DFT (r2SCAN) gives an O atom (neighbours Ga at 1.80 Å (which has 3 O), Zn at 1.97 Å (4 O), Zn at 2.00 Å (4 O); 2.63 Å from the defect) at an O vacancy (charge +1; the missing O was bonded to 2 Ga and 1 Zn; nearest metals Ga at 1.8 Å, Ga at 1.8 Å, Zn at 2.2 Å, Ga at 3.2 Å and In at 3.4 Å) in InGaZnO4 (amorphous, low density, 5.24 g/cm³) (remark: not checked against measurements; a learned potential made the glass; this form is never the stable one in HSE06) an oxygen-17 isotropic hyperfine coupling (HFC) of -48.5 MHz, a smallest-magnitude principal component of the oxygen-17 hyperfine interaction of -36.9 MHz, an intermediate-magnitude principal value of the ¹⁷O hyperfine tensor of -37.3 MHz and a ¹⁷O HFC tensor principal value of greatest magnitude of -71.1 MHz.